DFT results

MnBiO4 (space group I41/amd)
functional: r2SCAN meta-GGA
net magnetic moment μ: 0.33 μ_B/atom